Si0.5Ge0.5(100), with OH on each dimer's Si and H on its Ge, on alternate sides of the row, reaction OH* + aniline → NHPh* + H2O, 1.22 nm² supercell
functional: ωB97M-V//r²SCAN+rVV10
remark: r2SCAN+rVV10 missed its lab check on barriers; one random arrangement of the alloy
Ea from the adsorbed state: 1.55 eV
TS energy relative to separated reactants: 0.76 eV

a shorted capacitor of tetragonal (P4mm) PbTiO3 (001) between SrO-ended SrRuO3(001) electrodes, 17 cation planes thick, ending in TiO2, cubic perovskite SrRuO3 strained to fit the film, abrupt single-domain model, with Sn in place of all the outermost cations at its top interface, polarized away from the top interface
functional: HSE06 band edges on the r²SCAN+rVV10 line-up
remark: this method missed its lab check; sensitive to spin; carriers spilled into the film in r2SCAN+rVV10, so barriers and fields reflect a pinned band edge, not the interface
EC − EF at the interface that the polarisation points away from: 1.74 eV
conduction-band offset from the electrode Fermi level (P toward the interface): 0.24 eV
Schottky barrier for holes ΦBp (P away from the contact): 1.11 eV
Φp (P pointing toward the interface): 2.61 eV

aqueous [Sr(OH)(H2O)7]⁺, square antiprismatic, singlet
functional: B3LYP-D4/C-PCM with 12 explicit outer waters
d_avg(Sr–OH₂): 2.676 angstrom
mean Sr–OH bond distance: 2.623 angstrom
average number of H-bonds donated to outer-shell waters: 11.7
average number of H-bonds accepted from outer-shell waters: 7

Ru (P63/mmc), P trapped at a vacancy, vacancies in equilibrium, under 1 bar of P2, if no compound forms
functional: r²SCAN
remark: not checked against measurements; beyond the dilute limit, so only a formal value
log₁₀ solubility of P (P/host atomic ratio) at 100 °C: 4.6
log₁₀ solubility of P (P/host atomic ratio) at 400 °C: 1.1
log₁₀ solubility of P (P/host atomic ratio) at 800 °C: -0.5

*AlH(CH3)2Cl + *RhCl2 → *Al(CH3)2Cl + *RhHCl2 on the mixed Al/Rh-terminated RhAl(110) surface
functional: r²SCAN+rVV10//rev-vdW-DF2
remark: the same calculation in rev-vdW-DF2 missed its lab check; a bond is so stretched that an adsorbate may be little more than its pieces; close to its periodic image, so may depend on the cell's size; only an estimate, as no saddle converged; further bonds break past the saddle
activation energy Ea (reference: reactants adsorbed separately): 0.82 eV

the gas-phase protolysis Rh(CH2CHCH2)(CO)2 + N2H4 → Rh(NH2NH)(CO)2 + CH3CHCH2
functional: r²SCAN-D4//ωB97X-D3(BJ)
remark: the same calculation in ωB97M-V missed its lab check on transition metals' reaction enthalpies
ΔrH(298 K): 9.7 kJ mol⁻¹

HfOsSi (Ima2), r2SCAN structure, axes c < a < b
functional: r²SCAN with spin–orbit coupling
vF (Fermi-surface average): 3.86 ×10⁵ m/s

Pt interstitial in a-WN, initially placed in the largest voids and relaxed, averaged over sites
functional: r²SCAN
remark: a learned potential made the glass
Bader charge of Pt at the transition state of the easiest hop: -0.32 e
Bader volume of Pt at the saddle point of the lowest-barrier hop: 19.6 Å^3
Pt magmom at the transition state of the easiest hop: 0.0 Bohr magnetons
distance between Pt and the closest neighboring atom at the saddle point of the lowest-barrier jump: 2.18 angstrom

[Cu(C3H3O4)(H2O)4]+ in water, square pyramidal, doublet, ligand bound by 1 carboxyl O, protonated at carboxyl O; ligand, in any protonation state: malonate
functional: B3LYP-D4/C-PCM with no outer waters
max. harmonic vib. freq.: 3813 cm⁻¹

polar orthorhombic (Pca21) Hf0.5Zr0.5O2 with Y on 6.25% of the cation sites, Sc on 6.25% of the cation sites and compensating vacancies on 3.12% of the O sites, stress-free, one quasi-random Hf14Zr14Y2Sc2O62 cell
functional: r²SCAN
remark: not checked against measurements; the polar phase is strongly distorted
ε∞ (mean): 4.75

bare Si(100), with buckled dimers (p(2×2)), C atom (bonded to 3 H and C; one of 4 alike) of intact adsorbed Si(OEt)4, coverage 0.85 per nm²
functional: r²SCAN on r²SCAN+rVV10 geometries
remark: at best metastable, as a reacted form is lower
Bader atomic charge q(C) in the electronic ground state: 0.01 e
Bader charge of C with the core hole (hole charge included): -1.17 e
gain in QTAIM electron population of the adsorbate due to the core hole (exaggerates the charge transfer): 0.10
highest minus lowest initial-state C 1s core-level shift (CLS) among like atoms: 0.29 eV

the reaction CH3CH(CH3)NCCH3* → CH3CH(CH3)NCCH2* + H* on Ni/Si-terminated NiSi(111)
functional: r²SCAN+rVV10//rev-vdW-DF2
remark: the same calculation in rev-vdW-DF2 missed its lab check
forward barrier Ea,fwd, referenced to the adsorbed reactant: 1.19 eV